crystal & symmetry & system & theory & share of the lattice thermal conductivity that is tunnelling between modes at 300 K by the Boltzmann equation in a learned potential, with one element's mass changed [%] & share of the heat-carrying phonons' scattering that is by four-phonon collisions at 300 K by the Boltzmann equation in a learned potential, with one element's mass changed [%] & free path beyond which half of the heat is carried at 300 K by the Boltzmann equation in a learned potential, with one element's mass changed [nm] & lattice thermal conductivity along a at 300 K by the Boltzmann equation in a learned potential, with one element's mass changed [W/(m K)] & lattice thermal conductivity along b at 300 K by the Boltzmann equation in a learned potential, with one element's mass changed [W/(m K)] & lattice thermal conductivity along c at 300 K by the Boltzmann equation in a learned potential, with one element's mass changed [W/(m K)] \\
\hline
Na2TaNbO4 & P-6m2 & temperature: 300, mass of: Na, mass: 6.9 & Boltzmann equation in PET-MAD, on a structure that the potential relaxed and DFT didn't, with Na's mass set to 6.9 & 1.00 & 4.0 & 53.1 & 47.13 & 47.13 & 4.75 \\
Ag2Pb2Hg2O5 & Pnna & temperature: 300, mass of: Hg, mass: 107.9 & Boltzmann equation in PET-MAD, on a structure that the potential relaxed and DFT didn't, with Hg's mass set to 107.9 & 25.41 & 8.4 & 12.3 & 1.14 & 1.17 & 0.57 \\